Computed values

Formula	Symmetry	Case	Functional	Remark	Result
gas-phase reaction Si(NEt2)(OMe)3 → Si(OMe)3 + NEt2	-	-	a collision-limit estimate on CCSD(T)//PBE0-D3(BJ)	not checked against measurements	upper bound on log10(k∞/s⁻¹) at 200 °C -27.0; upper bound on log10(k∞/s⁻¹) at 300 °C -18.8; upper bound on log10(k∞/s⁻¹) at 400 °C -13.0
cyclo[CCHCHCHCH]/RhSi(011) (MnP type, Si termination, axes b < a < c)	-	-	rev-vdW-DF2	-	q_Bader(ads) -1.06 e; work-function difference between the surface with and without the adsorbate, one adsorbate per 1.58 nm² -0.36 eV; highest-frequency harmonic mode of the adsorbate 3126 cm-1
low-density a-InGaZnO₄ (ρ = 5.24 g/cm³)	-	Ga atom (neighbours O at 1.94, 1.95, 2.00 and 2.00 Å; H at 1.69 Å; nearest metal Zn at 2.91 Å; 1.69 Å from the defect) at an O vacancy holding two H (charge +2; as one H on metal and a hydroxyl; the missing O was bonded to 2 Ga and 1 Zn; nearest metals Ga at 1.9 Å, Ga at 1.9 Å, Zn at 2.6 Å, In at 3.6 Å and Ga at 3.8 Å)	HSE06 on r²SCAN geometries	such values missed their lab check; a learned potential made the glass	⁷¹Ga quadrupole coupling C_Q (eQV_zz/h) -10.6 MHz; asymmetry ηQ of the quadrupole coupling tensor 0.73
gaseous WCl2Br3	-	name: tribromodichlorotungsten	r²SCAN-D4//ωB97X-D3(BJ)	not checked against measurements	vertical ionization energy 8.16 eV; AIE 8.07 eV; VEA 2.92 eV; adiabatic EA 3.23 eV; anion vertical electron detachment energy (VEDE) 3.30 eV
(Mg, Ta)-codoped w-AlN with Mg on 16.7% and Ta on 8.33% of cation sites	-	stress-free, one quasi-random Al36Mg8Ta4N48 cell, single domain	r²SCAN+rVV10	not checked against measurements	piezoelectric constant e33 1.81 C/m²; piezoelectric constant e31 -0.57 C/m²; piezoelectric constant e15 -0.28 C/m²; e31,eff of a substrate-clamped thin film -1.29 C/m²
wurtzite zinc monoxide	#186	complex of a nitrogen atom occupying an oxygen lattice site and a zinc vacancy, charge -2, spin 1/2, about Cs symmetry, nucleus: O with 4 Zn at 1.95 to 2.03 Å, 3.06 Å from the atom with the most spin, mean of 2 alike	DFT-HSE06	-	net p-electron spin within the atom's projector augmented-wave sphere 0.015 electrons
Cl-covered Si(100)-p(2×1) with all dimers doubly occupied (one Cl per dimer Si)	-	C atom (bonded to 2 H and 2 C; one of 2 alike) of intact adsorbed BuNH2, coverage 0.85 per nm²	HSE06 ΔSCF on r²SCAN+rVV10 geometries	-	C 1s XPS binding energy referred to the vacuum level of the surface before adsorption and calibrated to a single measured peak 290.86 eV
gaseous InF2(OH)⁺	-	doublet, cation of: difluoro(hydroxo)indium	ωB97X-D3(BJ)	-	q_Hirshfeld(In) 1.18 e; Hirshfeld charge per F atom -0.24 e; total Hirshfeld charge on the hydroxido ligand 0.29 e; net Hirshfeld spin population at the In site 0.02; Hirshfeld atomic spin population of each F 0.00; unpaired spin population on the hydroxyl ligand from Hirshfeld analysis 0.98